Calculations on HgPdBa₂O₄ (P4/mmm, no. 123) with LDA yield a heat of formation of -2.0 eV per atom. With r²SCAN+D3(BJ), we obtain for GaIn₃Te₂Se₂ (P3m1, no. 156) (remark: doubtful: it includes the strain energy of another functional's geometry) a heat of formation of -0.5 eV per atom.